Computed values

Ru(0001), with a quarter layer of O in hcp hollows (2×2), after adsorbing 7.9 F per nm², removal of one surface atom as RuF(g), 1.01 nm² cell by RPBE//r2SCAN+rVV10 (remark: not checked against measurements; an upper bound) -> energy cost of removal at the easiest site found, with any ligands abstracted from the surface 5.52 eV
gas-phase reaction [HfPh4]2 → 2 HfPh4 by ωB97M-V//PBE0-D3(BJ) (remark: not checked against measurements) -> ΔH_298K of dissociation 98.3 kJ mol⁻¹, Gibbs free energy of reaction at 298 K and 1 bar 18 kJ mol⁻¹, Gibbs free energy of reaction at 500 K and 1 bar -36 kJ mol⁻¹, Gibbs free energy of reaction at 700 K and 1 bar -89 kJ mol⁻¹
densified SiO<sub>2</sub> glass, one CO molecule, transition state with closest guest–host pair C···O at 2.38 Å, in one cell's bottleneck, bounded by a ring of 9 Si plus 9 O and centred 2.12 Å from the nearest atom of the glass without the guest by r2SCAN+rVV10 (remark: the glass is a bond-switching model) -> molecular Bader charge -0.06 e, molecular bond distance d<sub>mol</sub> 1.138 angstrom, largest shift in position of a host atom 0.39 angstrom, glass deformation energy E<sub>def</sub> 0.68 eV
InGaZnO<sub>4</sub> quenched into the amorphous state at 270 K ps⁻¹, O atom (neighbours Ga at 1.86 Å (which has 4 O), Zn at 1.95 Å (4 O), In at 2.09 Å (4 O)), quenched structure 2, no defects, broadening of 1 eV, energy axis shifted so the ZnO peak matches experiment by r2SCAN with half a core hole (remark: such values missed their lab check; a learned potential made the glass) -> O K-edge onset energy (σ = 0.25 Mb) 532.25 eV, center of mass of the O K-edge XAS spectrum between 528 and 548 eV 538.70 eV, O K-edge absorption peak energy (single peak) 535.1 eV
bare (010) surface of NiSi (space group Pnma, b < a and b < c), surface Si atom (bonded to 4 Ni and Si, and to S of the adsorbate; level with the adsorbate-free surface's top heavy atom; one of 2 alike) beside adsorbed atomic S, surface concentration Γ = 0.89 nm⁻² by r2SCAN on r2SCAN+rVV10 geometries (remark: the thin slab distorts; the surface is metastable, as it has a lower form; a bond of the surface opens) -> net Bader charge of the silicon atom in the ground state 0.83 e, Si Bader charge (core-hole state, incl. hole charge) -0.09 e, full span of initial-state Si 2p3/2 XPS shifts within the set of like atoms (highest − lowest) 0.16 eV
TiN(001)/a-ZrO<sub>2</sub>/TiN(001) (+5.2 O/nm²), Zr atom (bonded to 5 O at 1.94 to 2.32 Å; 3.4 Å into the amorphous ZrO2 from the electrode's outer plane) in a stack by LAK ΔSCF on r2SCAN geometries (remark: atoms' shifts narrowly missed their lab check; one small model of the interface; a final state screened by an electron from the metal, up to 1 eV under the poorly screened one; the shift's zero is unsure by a few tenths of an eV) -> Zr 3d peak shift toward higher binding energy from the average position in a-ZrO<sub>2</sub> at 3 to 5.5 Å from the metal surface -0.10 eV
H loss from cyclo[CCCH<sub>2</sub>CH<sub>2</sub>CCHCH<sub>2</sub>CH<sub>2</sub>]* to the surface, giving cyclo[CCCH<sub>2</sub>CH<sub>2</sub>CCCH<sub>2</sub>CH<sub>2</sub>]* + H*, on Ir(211) by r2SCAN+rVV10//rev-vdW-DF2 (remark: not checked against measurements) -> ΔE of reaction with adsorbates at infinite separation -0.05 eV
rutile cell of 8 TiO<sub>2</sub> formula units in which hafnium replaces 1 of the titanium atoms, stress-free, space group C2/m, the ideal rutile cell's axes a ≤ b by PBEsol on r2SCAN+rVV10 geometries (remark: not checked against measurements) -> average Born effective charge of Ti along the a axis 6.01 e, average Born dynamical charge of Ti along b 6.01 e, mean Z*<sub>cc</sub>(Ti) 7.38 e, average Born effective charge of Hf along the a axis 5.88 e, average Born dynamical charge of Hf along b 5.88 e, mean Z*<sub>cc</sub>(Hf) 7.05 e
isolated neutral Zn–Ga atom pair, CM-frame energies, classical scattering off the repulsive wall of the lowest electronic state found by scalar-relativistic PBE0 (remark: not checked against measurements) -> momentum-transfer cross section at 100 eV 3.63 Å², momentum-transfer cross section at 300 eV 2.31 Å², momentum-transfer cross section at 1000 eV 1.25 Å², momentum-transfer cross section at 3000 eV 0.630 Å²
clean C54 TiSi<sub>2</sub>(001) surface, surface Ti atom (bonded to 7 Si, and to F and N of the adsorbate; 0.1 Å above the adsorbate-free surface's top heavy atom) beside reacted NF3 (split into N (on Si and Ti), F (on Si) and 2 × F (on Ti)), surface concentration Γ = 0.64 nm⁻² by RPBE ΔSCF on r2SCAN+rVV10 geometries (remark: its lab check passed, but had no case like this; the thin slab distorts; the surface is metastable, as it has a lower form; other products may be lower) -> Ti 2p3/2 CLS relative to the substrate component 1.15 eV
hydroxyl-covered monoclinic ZrO<sub>2</sub>(-111) with a bridging OH density of 4.5 × 10¹⁴ cm⁻², surface Zr atom (bonded to 6 O, and to N of the adsorbate; 1.5 Å below the adsorbate-free surface's top heavy atom) beside the adsorbed product of the step O-Zr(C5H5)(NMe2)2* + H2O → O-Zr(C5H5)(NMe2)(OH)* + HNMe2 (earlier: ZrCp(NMe2)3 binds at O-H and loses NMe2 as HNMe2), surface concentration Γ = 0.75 nm⁻² by r2SCAN ΔSCF on r2SCAN+rVV10 geometries (remark: its lab check passed, but had no case like this; the product may have lower forms; less sure for a transition metal in a compound) -> Zr 3d5/2 CLS relative to the substrate component -0.05 eV, Zr 3d5/2 XPS shift due to initial-state effects, measured from the substrate's own peak -0.03 eV, final-state term of ΔE<sub>B</sub>(Zr 3d5/2) relative to the substrate peak -0.02 eV
HF-promoted aqueous-phase hydrolysis of the Si-O linkage in the Si(OH)<sub>3</sub>-OSi(OH)<sub>3</sub> cluster representing SiO<sub>2</sub>, 1 M etchant, 3 more waters treated explicitly, associative channel, distinct from the lowest-lying path found by LC-ωPBE-D3(BJ)/SMD//B3LYP-D4 (remark: this method missed its lab check) -> effective activation Gibbs energy at 25 °C (maximum rise above the lowest preceding minimum, reactants included) 89.7 kJ mol⁻¹
CHNH* dissociation to CH* + NH* on Mo<sub>5</sub>Si<sub>3</sub>(110)-Si by r2SCAN+rVV10//rev-vdW-DF2 (remark: the same calculation in rev-vdW-DF2 missed its lab check) -> forward activation barrier from the adsorbed reactant 1.02 eV
tetragonal (P42/nmc) Hf0.5Zr0.5O2 with N on 1.56% of the anion sites and F on 1.56% of the anion sites, fully relaxed, single Hf<sub>16</sub>Zr<sub>16</sub>O<sub>62</sub>NF SQS by r2SCAN+rVV10 (remark: not checked against measurements) -> smallest pseudocubic lattice constant 5.071 angstrom, median of the three pseudocubic lattice parameters 5.072 angstrom, longest cell edge in the pseudocubic setting 5.194 angstrom
amorphous In-Ga-Zn oxide (In:Ga:Zn = 1:2:1), Ga atom (bonded to 5 O; 3.88 Å from the defect) at an O vacancy (charge +2; the missing O was bonded to 3 Ga; nearest metals Ga at 2.5 Å, Ga at 2.6 Å, Ga at 2.8 Å, Zn at 3.5 Å and Ga at 3.6 Å) by HSE06 on r2SCAN geometries (remark: such values missed their lab check; a learned potential made the glass; includes a lasting rearrangement of the glass) -> ⁷¹Ga QCC (C_Q) -11.6 MHz
4H-SiC (P6<sub>3</sub>mc, no. 186), silver-for-carbon substitution, 4H polytype, +3 charge state at the carbon h site by r2SCAN -> Ag off-site displacement Δr 0.10 angstrom
Cl_i in a-Ga<sub>2</sub>O<sub>3</sub>, position occupied in the -1 charge state by chloride, with Ga–Cl bond distances of 2.31 and 2.35 Å, ε<sub>F</sub> at the CBM, Cl chemical potential taken from ½Cl<sub>2</sub> by r2SCAN (remark: a learned potential made the glass; not checked against measurements; one site in one model) -> E<sub>f</sub> (q = -1) -1.47 eV
bare tetragonal SrTiO3(001), SrO-ended, surface Ti atom (bonded to 6 O; 1.9 Å below the surface's top heavy atom; one of 8 alike) by PBEsol ΔSCF on r2SCAN+rVV10 geometries (remark: its lab check passed, but had no case like this; the real surface's full reconstruction is left out; its calibration, in a metal, may not carry over; less sure for a transition metal in a compound) -> Ti 2p3/2 BE (vs. E<sub>vac</sub>, one-point calibration to experiment) 459.38 eV
bare (111) face of copper, tetrakis(dimethylamido)hafnium adsorbed on a full inhibitor layer of pivalic acid (bound by tBuCOOH → C5H9O2* + ½ H2; 3.4 per nm²), 1.48 nm² periodic slab, gas held at 10 Pa by transition-state theory on r2SCAN+rVV10 (remark: not checked against measurements; with estimated vibrations) -> log10 θ<sub>mol</sub>,eq (fractional, non-reactive) at 250 °C -10.1
MoONCl adsorbed on the Mo/N-terminated (001) surface of β-Mo<sub>2</sub>N by optB88-vdW//rev-vdW-DF2 (remark: the same calculation in rev-vdW-DF2 missed its lab check) -> E<sub>form</sub> (ref. Mo(s), HCl(g), NH<sub>3</sub>(g), H<sub>2</sub>O(g), H<sub>2</sub>(g)) -2.98 eV
elementary step *Al(acac)I → *Al(acac) + *I on the Al/Sc termination of Al<sub>3</sub>Sc(111), acac: acetylacetonate by RPBE//rev-vdW-DF2 (remark: the top lies below the separated reactants or products) -> forward activation barrier from the adsorbed reactant -0.31 eV
cubic AlRu (Pm-3m, no. 221), self-supporting film (orientation (111), thickness 1.12 nm), thickness 13 atomic layers, two Al-terminated surfaces, T = 300 K, I ∥ [1-21] by PBEsol + non-self-consistent spin-orbit coupling on rescaled r2SCAN geometries (remark: not checked against measurements) -> ballistic conductance per unit width for a Fermi level shift of -0.2 eV 11.7 G₀/nm, ballistic conductance per unit width for a Fermi level shift of -0.1 eV 10.3 G₀/nm, ballistic conductance per unit width for a Fermi level shift of +0.1 eV 8.85 G₀/nm, ballistic conductance per unit width for a Fermi level shift of +0.2 eV 7.51 G₀/nm
CdF<sub>2</sub> (bulk) (Fm-3m), etch reaction CdF2(s) + CH3COOH(g) → CdF(CH3COO)(g) + HF(g) by HSE06-D3(BJ)//r2SCAN+rVV10 (remark: only r2SCAN+rVV10 has a lab check's verdict) -> overall reaction energy per removed atom 2.61 eV
single Si vacancy in the near-interface region of HfO<sub>2</sub> on (001)-oriented Si, 3.1 Å into the Si from interface 1, the upper (001) face of Si against HfO2, at a site bonded to 4 Si, Fermi level at the VBM of Si, against Si by HISS (remark: one site in one model; includes a wider rearrangement of the stack; the carrier is trapped on other atoms nearby; not checked against measurements) -> E<sub>f</sub> (q = +1) 2.67 eV